AlIn7P6As2 (#5) by PBE+rVV10L (remark: doubtful: it includes the strain energy of another functional's geometry) → energy of mixing from In4P3As and Al4P3As in the I212121 structure 2.135 meV/atom